Calculated properties

formula; symmetry; system; theory; remark; result
AgInO2; R3m; -; DFT (PBE); -; E_form -0.94 eV/atom
SnMoSe2Te2; P3m1; -; DFT (LDA); -; theoretical VBM–CBM gap 0.00 eV
orthorhombic TaNbCrC3; Imm2, orthorhombic; with the lattice vectors of TaNbWC3; DFT (PBEsol); -; magnetic moment 0.35 μ_B/atom
orthorhombic Fe2Pt3Ni3; Pmmm, orthorhombic; -; WC; -; "near-Fermi-level density of states (DOS, window half-width ≈ 0.2 eV) 0.798 states/eV per atom; spin polarization ratio near the Fermi energy -51.48 %; maximum local spin moment 3.138 μ_B"
trigonal GaAl2P3; P3m1, trigonal; -; GFN1-xTB (tight binding); -; volume 21.8 A^3/atom
rhombohedral InGa2AlO6; R3, rhombohedral; -1% isotropic strain within the (0001) plane; DFT (PBE); -; out-of-plane strain normal to (0001) 0.722 %
cubic MnTi2O4; Fd-3m, cubic; +2% [001] uniaxial strain; PET-OMat-S (machine-learned potential); -; "strain energy E_s 0.682 meV per atom; axial stress under uniaxial loading (tensile positive) 1.349 GPa"
orthorhombic Ga4Al2P5As; Pmm2, orthorhombic; -; optB88-vdW; -; theoretical VBM–CBM gap 1.52 eV
trigonal In8MoSSe6; P3m1, trigonal; -; r²SCAN+rVV10; -; near-Fermi-level density of states (DOS, window half-width ≈ 0.4 eV) 0.227 states/eV per atom
cubic AgPb3; Pm-3m, cubic; with the lattice vectors of AgSb3; r²SCAN+D3(BJ); doubtful: the k-mesh, or the interpolation on it, may be too coarse; "near-Fermi-level density of states (DOS, window half-width ≈ 0.2 eV) 0.451 states/eV per atom; ⟨v_F⟩ 7.753 10⁵ m/s"
half-Heusler TiNiSn; -; -; DFT (PBEsol); -; E_form -0.60 eV/atom
orthorhombic GaAl2Sb3; Imm2, orthorhombic; -; PET-OMat-S (machine-learned potential); -; volume 30.2 A^3/atom